{"formula": "CsAuC2", "sg": "P4/mmm, No. 123", "xc": "r2SCAN shifted to the HSE06 gap + spin-orbit coupling", "long-wavelength index of refraction": 1.96, "optical permittivity ε_opt": 3.83, "refractive index at 589 nm": 2.11, "static electronic birefringence": 0.663, "Δn at 589 nm": 0.929, "direct absorption onset at α = 1 μm⁻¹ [eV]": 2.63}